Computed values

* RbAgHgTe2 (Cccm): HSEsol E_f -0.54 eV per atom
* cesium iron oxide Cs3FeO4 (Pnma, no. 62): r2SCAN+U volume per atom 22.6 Å3/atom
* lithium manganese fluoride LiMnF3 (R3c, no. 161): HSE calculated energy band gap 5.65 eV
* strontium palladium silicide SrPdSi3 (I4mm, no. 107): r²SCAN net magnetic moment μ 0.00 μ_B/atom
* scheelite-type CaZnF4: r²SCAN clamped-ion permittivity ε∞ computed with the r2SCAN functional 2.27
* intermetallic Sc2Zr7In (P21/m, no. 11): r²SCAN B0 85 GPa
* Rb2Pb2Ge2O9 (Cmcm, no. 63): r²SCAN density 5.97 g/cm3, cohesive energy of the solid 4.20 eV per atom
* sodium niobium oxide Na3NbO4 (P63mc, no. 186): r²SCAN density 2.99 g/cm3, cohesive energy of the solid 5.01 eV per atom; vs measured: Na3NbO4 (form A, monoclinic, C2/m): density = 3.84 g/cm³ (X-ray density, Z = 8, X-ray powder diffraction)
* zinc manganese oxide ZnMn6O7 (R-3, no. 148): r2SCAN+U net magnetic moment μ 0.00 μ_B/atom
* FeAlTiO5 (Cmc21): r2SCAN+U maximum local magnetic moment 3.88 Bohr magnetons, magnetization 0.00 T, ferromagnetic stabilization energy relative to the lowest competing magnetic order -95 meV per magnetic atom
* yttrium manganese aluminum germanide YMn6AlGe5 (P-6m2, no. 187): r²SCAN volume per atom 15.2 Å3/atom
* CuFeO(AsO4) (Pnnm, no. 58): r²SCAN density 4.28 g/cm3, energy relative to the most stable decomposition products -13 meV per atom, cohesive energy of the solid 4.52 eV per atom
* LiBO (Pnma, no. 62): GGA-PBE G 110 GPa, Young's modulus 266 GPa
* RbClO3 (R3m): HSE calculated smallest direct gap 7.16 eV, density 2.99 g/cm3; vs measured: density = 3.19 g/cm³ (hexagonal)
* Mg2GeO4 (Fd-3m, no. 227): r²SCAN B0 177 GPa; vs measured: bulk modulus = 179 GPa (spinel, single crystal, 298 K, adiabatic)
* Li3CoAl (P4mm): GGA-PBE volume per atom 15.6 Å3/atom